DFT results

Task: estimate the BEEF-vdW on rescaled rev-vdW-DF2 geometries result for O diffusion into the Si-terminated (112) surface of tetragonal WSi2 (the most weakly bound atom of an adsorbed layer of 9.7 O atoms/nm² (8 per cell), with the others left on the surface, from its most stable site on the surface to that up to 2.15 Å deep) (remark: not checked against measurements; the layer reconstructs the surface, and other reconstructions may be lower).
Answer: overall barrier (without zero-point energy) 1.97 eV

Task: estimate the r2SCAN+rVV10 on r2SCAN geometries result for an extra Mo atom in OSG (SiCOH) with a methyl group on every Si (mean over cells' lowest sites) (remark: not checked against measurements; the glass is a bond-switching model).
Answer: transition level above valence band (+2/+1) 1.63 eV and transition level above valence band (+1/0) 3.05 eV

Task: estimate the HSE06-D3(BJ)//r2SCAN+rVV10 result for the reaction SiH3* + H* → SiH2* + H2(g) (elimination from an adsorbed fragment; the group's H leaves with the other site's H, and its Si atom bonds to that site) at two neighbouring top atoms (Si-SiH3 and Si-H) on 4H-SiC(0001) slab with the remaining surface sites capped by H atoms (0.98 nm² cell) (remark: not checked against measurements).
Answer: activation barrier 3.02 eV and reverse barrier (from the adsorbed products) 1.54 eV

Q: What does r2SCAN+rVV10 give for the reaction Si-O + NH3 → Si-NH2 + H-O of one molecule with one Si-O bond in Al2SiO5 in non-crystalline form (at one 1.61 Å bond picked as typical, with the attacked Si bonded to 4 O, and the leaving O to 1 Si and 1 Al at an angle of 150° to the bond) (remark: barely checked against measurements; a learned potential made the glass; other bonds change too; probably about 0.2 eV too low, to judge by coupled cluster on molecules; the search is unsure in glasses with a metal; the highest of 2 saddles; includes the molecule's move from another atom, where it may react more easily; the attacked bond doesn't fully break; a higher saddle may lie on the way)?
A: The activation barrier (from the molecule's lowest state beside the bond) is 1.05 eV.

Q: What does r2SCAN+rVV10 give for the H adatom on AlN(0001) with 0.75 ML NH2 and 0.25 ML NH3 (per top-layer Al atom) (coverage 1.00 per nm²) (remark: not checked against measurements; the program warned about an electronic state; a self-trapped state could be lower; the gap nearly closes, so it's sensitive to the cell and method; the slab has an unscreened polarization field)?
A: The adsorption energy (negative if bound) is -0.89 eV and the adsorption energy (against half a free H2 molecule) is 1.45 eV.

Task: estimate the HSE06 result for a manganese-on-tin substitution (MnSn) in rutile SnO2 (in its lowest form at each charge) (remark: the supercell may bias an open shell's anisotropy; not checked against measurements).
Answer: slope of the formation energy with tensile biaxial strain in the (001) plane (charge -1, Fermi level at the valence band top) 21 meV/% and slope of the formation energy with tensile strain under uniaxial stress along [100] (charge -1, Fermi level at the valence band top) 4 meV/%

Task: estimate the ωB97M-V/SMD//B3LYP-D4 result for the aqueous cleavage of the Si-O bond of Si(OH)-O at a corner of the cage Si4O6, whose other corners bear H (a cluster model of SiO2) by F⁻ (3 further explicit waters, etchant at 1 mol/L, associative path) (remark: this method missed its lab check).
Answer: gas-phase electronic part of the Gibbs energy barrier at 25 °C -117.5 kJ/mol, continuum solvation part of the Gibbs energy barrier at 25 °C 75.8 kJ/mol, zero-point part of the Gibbs energy barrier at 25 °C 12.2 kJ/mol, thermal enthalpy part of the Gibbs energy barrier at 25 °C -3.0 kJ/mol and entropic (-TΔS) part of the Gibbs energy barrier at 25 °C 63.8 kJ/mol

Q: What does r2SCAN ΔSCF on r2SCAN+rVV10 geometries give for a B atom (bonded to 3 F, and to O of the surface) of intact adsorbed BF3 on Mo(110)-(2×1)-O (θ = 1/2, 3-fold hollow sites) (coverage 0.89 per nm²) (remark: not checked against measurements)?
A: The core-level B 1s binding-energy shift (relative to B bonded to 3 F in gaseous BF3, after adding the adsorbate-free surface's work function) is -4.14 eV, the initial-state part of the B 1s shift (relative to B bonded to 3 F in gaseous BF3, after adding the adsorbate-free surface's work function) is -0.80 eV and the final-state (screening) part of the B 1s shift (relative to B bonded to 3 F in gaseous BF3, after adding the adsorbate-free surface's work function) is -3.34 eV.

Task: estimate the harmonic transition-state theory on RPBE//rev-vdW-DF2 result for the reaction TiF3* → TiF2* + F* on Al-terminated Al3Ti(110).
Answer: log10 of the forward rate constant in s⁻¹ (200 °C) 7.1, log10 of the forward rate constant in s⁻¹ (300 °C) 8.1, log10 of the forward rate constant in s⁻¹ (400 °C) 8.9 and log10 of the backward rate constant in s⁻¹ (300 °C, per site at unit coverages) 11.2

Q: What does r2SCAN+rVV10 give for the reaction [CH2O3S]H* + RuO4 → [CH2O3S]ORuO2(OH)* at a full inhibitor layer of methanesulfonic acid (bound by MeSO3H → CH3SO3* + ½ H2; 5.4 per nm²) on bare Cu(111) (1.48 nm² cell) (remark: not checked against measurements; an unconfirmed saddle; the adsorbed precursor is ionized, so this holds only at about one per cell; the reference layer relaxed to a lower form)?
A: The activation barrier (from the adsorbed state) is 1.50 eV.

Task: estimate the PBEsol ΔSCF on r2SCAN+rVV10 geometries result for a surface Ir atom (bonded to 9 Ir, and to 2 C of the adsorbate; 0.2 Å above the adsorbate-free surface's top heavy atom; one of 2 alike) beside intact adsorbed pyrrole on bare Ir(111) surface (coverage 0.98 per nm²) (remark: its lab check passed, but had no case like this).
Answer: core-level Ir 4f7/2 binding energy (from the Fermi level, calibrated to one measured line) 60.71 eV and core-level Ir 4f7/2 binding-energy shift (relative to the substrate's own line) -0.10 eV

Q: What does r²SCAN give for oxygen vacancy with incorporated hydrogen near the interface between amorphous Al2O3 and the amorphous InGaZnO4 beneath it (1.5 Å into the amorphous InGaZnO4 from interface 1) (remark: one site in one model; a nearby site is lower; a lower state of another sort isn't counted; a lower structure may be missing; the passivant doesn't stay bonded at the defect; not checked against measurements)?
A: The binding energy (positive if bound) relative to a free H atom (Fermi level at the VBM of amorphous InGaZnO4) is 4.66 eV, the binding energy (positive if bound) relative to a free H atom (Fermi level at mid-gap of amorphous InGaZnO4) is 3.90 eV and the binding energy (positive if bound) relative to a free H atom (Fermi level at the CBM of amorphous InGaZnO4) is 3.15 eV.

Q: What does dielectric-dependent range-separated hybrid r2SCAN give for freestanding monolayer h-BN with C substituted at the N site?
A: The most stable charge with Fermi level in mid gap is 0.00 e, the highest stable charge is 1 e and the lowest stable charge is -1 e.

Q: What does r²SCAN give for monoclinic (P21/c) Hf0.5Zr0.5O2 with Sc on 6.25% of the cation sites and compensating vacancies on 1.56% of the O sites (clamped to the polar phase's (001) plane at +3% biaxial strain, in its own lowest orientation, one quasi-random Hf15Zr15Sc2O63 cell) (remark: not checked against measurements)?
A: The mean static permittivity (at fixed strain) is 19.2, the static permittivity normal to the film (at fixed strain, with its long axis in the film's plane and its twofold axis in the film's plane) is 20.7, the mean optical permittivity is 4.65, the lowest principal static permittivity (at fixed strain) is 16.6, the middle principal static permittivity (at fixed strain) is 20.0 and the highest principal static permittivity (at fixed strain) is 20.8.

Q: What does HSE06//r2SCAN+rVV10 give for the F/NH-terminated β-Si3N4(0001) surface (6.0 F and 6.0 NH per nm²) after replacement of 2.0 N atoms per nm² with 3 F each (1.50 nm² cell) (remark: a rebuilt layer, which a real surface needn't reach)?
A: The shift of the vacuum level from the unmodified surface (against the potential deep in the slab) is 0.58 eV.

Task: estimate the r2SCAN+rVV10 result for Ti-site co-substituted α-PbO2-type TiO2 (2 Sc + 2 Sb, 8-f.u. cell) (lowest arrangement found, stress-free, space group C2/c) (remark: not checked against measurements; the α-PbO2-type cell is partly reconstructed; the α-PbO2-type cell's phonons weren't tested).
Answer: mean bond length of Sc 2.140 Å, effective coordination number of Sc 5.8, mean bond length of Ti 1.942 Å, effective coordination number of Ti 5.7, mean bond length of Sb 1.981 Å and effective coordination number of Sb 6